First-principles data

1. hexagonal Ti(101̄1)/cubic ScSe(100): r2SCAN+rVV10 interface separation energy 2.30 J/m², d_min (film–substrate) 2.59 Å, contact potential difference Φ(Ti) − Φ(ScSe) 1.17 eV
2. trigonal Nd₂O₂Se(0001)/tetragonal K₂PdCl₄(100), fit 2: r2SCAN+rVV10 interface separation energy 0.252 J/m², d_min (film–substrate) 2.44 Å, potential step due to the interface dipole 1.86 eV
3. Fm-3m Li2O(111) on P42/mnm ZnF2(101): r2SCAN+rVV10 interface separation energy 0.813 J/m², d_min (film–substrate) 1.86 Å, potential step due to the interface dipole -2.06 eV
4. fcc Pd(111)/tetragonal LuVO₄(100), fit 2: r2SCAN+rVV10 (remark: this method failed a lab check: work of separation) interface separation energy 0.876 J/m²
5. rhombohedral Fe₂O₃(0001)/antifluorite K₂S(111): r2SCAN+rVV10 interface separation energy 1.64 J/m², d_min (film–substrate) 2.37 Å, potential step due to the interface dipole 3.79 eV
6. tetragonal MgF₂(110)/monoclinic Y₂SiO₅(101̄): r2SCAN+rVV10 interface separation energy 1.20 J/m², d_min (film–substrate) 1.97 Å, potential step due to the interface dipole 0.284 eV
7. R-3m NaScO2(0001) on P-3m1 Rb2PtC2(10-10): r2SCAN+rVV10 interface separation energy 1.21 J/m², d_min (film–substrate) 2.56 Å, potential step due to the interface dipole -0.966 eV
8. bcc Na(110)/tetragonal MoSi₂(001): r2SCAN+rVV10 interface separation energy 1.48 J/m², d_min (film–substrate) 2.92 Å, contact potential difference Φ(Na) − Φ(MoSi₂) -1.67 eV